Crystal & Symmetry & Functional & Volume per atom [Å3/atom] \\
\hline
AgCu$_2$PSe$_4$ & I-42m, No. 121 & SCAN0 & 21.5 \\